At the RPBE//rev-vdW-DF2 level, N adsorbed on the Al/Co-terminated (110) surface of CoAl with 3.3 preadsorbed I atoms per nm² (0.91 nm² cell) (remark: the same calculation in rev-vdW-DF2 missed its lab check on clean surfaces) shows a formation energy with NH3(g) and H2(g) as reference states of 0.74 eV and a change in adsorbate binding energy from the clean surface (positive = weakened, negative = strengthened) of 0.13 eV.

At the HISS level, Al on Si's site near the interface of SiO2 on the polar faces of 4H-SiC (1.4 Å into the 4H-SiC from interface 2, the C face, (000-1), of 4H-SiC against SiO2, at a site bonded to 4 C, Fermi level at the VBM of 4H-SiC, against fcc Al and Si) (remark: one site in one model; includes a wider rearrangement of the stack; a hybrid's energy for a metal is a doubtful reference; not checked against measurements) shows a ΔH_f (q = +1) of 2.52 eV.

According to RPBE//rev-vdW-DF2, SiH2CH3 adsorbed on Ni-precovered (15.6 nm⁻²) Si-terminated NiSi2(111) (1.15 nm² cell) (remark: the same calculation in rev-vdW-DF2 missed its lab check on clean surfaces) has a formation energy referenced to gas-phase CH4, SiH4 and H2 of -0.58 eV and a change in adsorbate binding energy from the clean surface (positive = weakened, negative = strengthened) of -0.65 eV.

According to r²SCAN+rVV10//rev-vdW-DF2, OH adsorbed on Rh(111) precovered with 3.0 PF3 per nm² (1.01 nm² cell) (remark: the same calculation in rev-vdW-DF2 missed its lab check on clean surfaces; the slab's lower magnetic state isn't used) has a formation energy with H2O(g) and H2(g) as reference states of -0.18 eV and a change in adsorbate binding energy from the clean surface (positive = weakened, negative = strengthened) of 0.00 eV.

At the HISS level, F interstitial in amorphous InGaZnO4 (at a site where it rests at charge -1 as a fluoride ion, with F bonded to In at 2.10 Å, Zn at 2.24 Å, In at 2.32 Å, Fermi level at the conduction band minimum, against ½F2) (remark: a learned potential made the glass; not checked against measurements; one site in one model; includes a lasting rearrangement of the glass) shows a charged-state formation energy (q = -1) of -4.14 eV.

At the hybrid DFT (HSE06) level, oxygen interstitial close to the amorphous Al2O3/amorphous InGaZn4O7 interface (4.3 Å into the amorphous InGaZn4O7 from interface 1, bonded to 1 Ga + 1 In + 2 Zn at charge 0, bonded to 2 Al + 1 In + 1 Zn at charge -2, Fermi level at the VBM of amorphous InGaZn4O7, against O2 molecules) (remark: one site in one model; includes a wider rearrangement of the stack; not converged with the cell's size; its depth differs with its charge; not checked against measurements) shows a ΔH_f (q = -2) of 4.19 eV.

At the optB88-vdW//rev-vdW-DF2 level, CH2OH on O/Ru(10-15) at an O precoverage of 8.9 atoms/nm² (1.35 nm² cell) (remark: the same calculation in rev-vdW-DF2 missed its lab check on clean surfaces; the search may have missed a lower arrangement of the layer) shows a formation energy referenced to gas-phase CH4, H2O and H2 of 0.71 eV and a change in adsorbate binding energy from the clean surface (positive = weakened, negative = strengthened) of 0.37 eV.

According to optB88-vdW//rev-vdW-DF2, CHOH on the Hf/N-terminated (100) surface of HfN (remark: the same calculation in rev-vdW-DF2 missed its lab check) has a formation energy referenced to gas-phase CH4, H2O and H2 of 1.70 eV.

According to RPBE//rev-vdW-DF2, Zr(MeCp)(CH3) adsorbed on Al-terminated D023-ZrAl3(110) (remark: the same calculation in rev-vdW-DF2 missed its lab check) has a formation energy relative to Zr(s), CH4(g) and H2(g) of 6.00 eV.

According to hybrid DFT (HSE06), interstitial H near the interface of SiO2 on the polar faces of Al0.25Ga0.75N (3.6 Å into the amorphous SiO2 from interface 2, the N face, (000-1), of Al0.25Ga0.75N against SiO2, bonded to 1 O at charge +1, bonded to 1 Ga at charge -1, Fermi level at the VBM of Al0.25Ga0.75N, against H2 molecules) (remark: one site in one model; not checked against measurements) has a ΔH_f (q = +1) of -2.99 eV.

According to r²SCAN+rVV10//rev-vdW-DF2, SiH3 adsorbed on Ru/Si-terminated CsCl-type RuSi(110) precovered with 2.1 tmm per nm² (0.97 nm² cell, tmm: trimethylenemethane) (remark: the same calculation in rev-vdW-DF2 missed its lab check on clean surfaces) has a formation energy with SiH4(g) and H2(g) as reference states of -1.63 eV and a change in adsorbate binding energy from the clean surface (positive = weakened, negative = strengthened) of -0.18 eV.

According to DFT (r2SCAN), an In vacancy near the interface of pseudomorphic In0.5Ga0.5As on InP(001) (5.1 Å into the In0.5Ga0.5As from interface 1, at a site bonded to 4 As, Fermi level at the VBM of In0.5Ga0.5As, against tetragonal In) (remark: one site in one model; not checked against measurements) has a ΔH_f (q = -1) of 3.57 eV, a ΔH_f (q = -2) of 3.75 eV and a ΔH_f (q = -3) of 4.15 eV.